Computed values

Calculations on ordered Ge0.5Si4.5C (P3m1, no. 156) with DFT-LDA yield a density of states within about 0.4 eV of the Fermi level of 0.129 states/eV per atom.
Calculations on ordered SrZnIn0.5Ga2.5 (C2, no. 5) with HSE06 hybrid DFT yield a calculated band gap of 0.00 eV.
Calculations on Fe3GaN (Cmcm, no. 63) (under biaxial strain of +1.5% in the (001) plane) with LDA (VWN) yield a net moment of 0.99 μB per atom.
Calculations on Pt2Pd2Co5 (C2/m, no. 12) with MACE-MPA-0 (machine-learned potential) yield a lowest optical phonon at the zone centre (negative if imaginary) of 90.71 cm⁻¹.